LDA+SOC run on (100) FePd3Cu surface [Cmcm], 3.9 Å thick layer finished: vacuum work function = 5.31 eV
HSE12s run on (110) PdNi2Sn4 surface [C2/m], 11.6 Å thick layer finished: vacuum work function = 4.51 eV
r2SCAN meta-GGA run on (110) Cr8Ru surface [I4/mmm], 12.1 Å thick layer finished: vacuum work function = 4.99 eV
r2SCAN meta-GGA run on (10-10) UPdSn surface [P63/mmc], 17.0 Å thick layer finished: vacuum work function = 4.68 eV
DFT (PBEsol) run on (100) TaNbPd surface [P4/nmm], 8.2 Å thick layer finished: vacuum work function = 4.00 eV
r2SCAN meta-GGA run on Sr4RhAg [C2/c], (001) surface, 11.5 Å film finished: vacuum work function = 2.48 eV
HSE06 hybrid DFT run on (010) Zr2CoGa surface [P21/m], 5.6 Å thick layer finished: vacuum work function = 3.93 eV
HISS run on (10-10) hexagonal UPt3 surface, 9.8 Å thick layer (remark: doubtful) finished: vacuum work function = 3.84 eV